First-principles data

Cs2KHS2O8 [C2/m] was studied in r²SCAN, where its cell volume per atom equals 17 Å³ per atom.
Co4 Pd1 Pt2 [R3m, #160] was studied in PBEsol, where its cell volume per atom equals 13 Å³ per atom.